Computed values

* SnGe in Cm: DFT-HSE06 density of states within about 0.2 eV of the Fermi energy 0.335 states/eV per atom, Fermi-surface average of vF 6.698 10⁵ m/s
* L12 TiRh3: GAM density of states within about 0.2 eV of the Fermi energy 1.021 states/eV per atom, Fermi-surface average of vF 3.657 10⁵ m/s
* InCrO2 in R-3m, no. 166, +1% equibiaxial strain in (11-20): HLE17 density of states within about 0.2 eV of the Fermi energy 0.079 states/eV per atom, maximum local spin moment 3.068 μB
* Ti5Cu in Cmmm, no. 65: DFT-PBEsol density of states within about 0.2 eV of the Fermi energy 1.442 states/eV per atom, VRH shear modulus G 30.35 GPa, VRH-averaged elastic modulus E 84.07 GPa, unscreened plasma energy averaged over polarisation directions 3.300 eV, directionally averaged resistivity–mean free path product 10.48 10⁻¹⁶ Ω m², VRH Poisson's ratio 0.385
* Y5SbP4 in Immm: DFT-PBEsol density of states within about 0.2 eV of the Fermi energy 0.142 states/eV per atom
* NbCoGa2 in P4/mmm, no. 123, using the VCoGa2 cell parameters: HISS density of states within about 0.2 eV of the Fermi energy 0.239 states/eV per atom, spin polarisation in the vicinity of the Fermi level -26.60 %, maximum local spin moment 1.197 μB
* L12 VNi3: DFT-HSE06 density of states within about 0.2 eV of the Fermi energy 0.590 states/eV per atom, spin polarisation in the vicinity of the Fermi level 89.88 %, maximum local spin moment 1.494 μB
* HfAu in P4/nmm, no. 129: PBEsol+SOC density of states within about 0.2 eV of the Fermi energy 0.507 states/eV per atom
* Pd7Cd in Fm-3m, no. 225: optB86b-vdW density of states within about 0.2 eV of the Fermi energy 1.470 states/eV per atom
* ZrAuCd4 in P6/mmm, on the lattice of ZrAuZn4: DFT-r2SCAN density of states within about 0.2 eV of the Fermi energy 0.376 states/eV per atom
* Mg2LaAs2 in P-3m1, no. 164: DFT (LDA) density of states within about 0.2 eV of the Fermi energy 0.365 states/eV per atom
* YHf2Rh3 in P4/mmm, no. 123: DFT-r2SCAN density of states within about 0.2 eV of the Fermi energy 0.737 states/eV per atom
* LuAl2Si2 in P-3m1, no. 164, -1.6% equibiaxial strain in (0001): r2SCAN+SOC density of states within about 0.2 eV of the Fermi energy 0.295 states/eV per atom, strain energy per atom 5.260 meV per atom, mean in-plane normal stress in the tension-positive convention -2.828 GPa
* zinc-blende manganese monotelluride: optB88-vdW+SOC density of states within about 0.2 eV of the Fermi energy 0.641 states/eV per atom, maximum local spin moment 4.284 μB, maximum on-site orbital magnetic moment (absolute value) 0.031 μB [experiment: MnTe (NiAs type, P63/mmc): ordered moment = 5 μB (for Mn)]
* PdNiSn4 in R-3m: BEEF-vdW density of states within about 0.2 eV of the Fermi energy 0.445 states/eV per atom
* IrAl2 in P-62m: DFT (LDA) density of states within about 0.2 eV of the Fermi energy 0.236 states/eV per atom
* Mg6AlSn in P4/mmm, no. 123: OFR2 density of states within about 0.2 eV of the Fermi energy 0.415 states/eV per atom
* LaNiSb2 in P4/nmm, +0.5% biaxial strain in the (110) plane: DFT-PBEsol density of states within about 0.2 eV of the Fermi energy 0.674 states/eV per atom, strain energy per atom 0.493 meV per atom, mean in-plane normal stress in the tension-positive convention 0.642 GPa
* SrCo2In2 in I4/mmm, no. 139, using the SrIr2In2 cell parameters: BEEF-vdW density of states within about 0.2 eV of the Fermi energy 1.326 states/eV per atom, spin polarisation in the vicinity of the Fermi level -61.38 %, maximum local spin moment 1.366 μB
* Ti2Ni in I4/mmm, +2.4% biaxial strain in the (001) plane: DFT-PBEsol density of states within about 0.2 eV of the Fermi energy 0.735 states/eV per atom, Fermi-surface average of vF 3.508 10⁵ m/s, strain energy per atom 8.793 meV per atom, mean in-plane normal stress in the tension-positive convention 4.739 GPa
* Ti2RuZn in P4/mmm, no. 123: MS1 density of states within about 0.2 eV of the Fermi energy 0.382 states/eV per atom, Fermi-surface average of vF 3.174 10⁵ m/s
* CaPtN in P4_2/mmc, no. 131: r2SCAN-L density of states within about 0.2 eV of the Fermi energy 0.331 states/eV per atom
* Sb3AlN3P in P3m1, no. 156: DFT-PBEsol density of states within about 0.2 eV of the Fermi energy 0.246 states/eV per atom
* CaZnPb in P6_3mc, no. 186, at p = 0.5 GPa: SG4 density of states within about 0.2 eV of the Fermi energy 0.146 states/eV per atom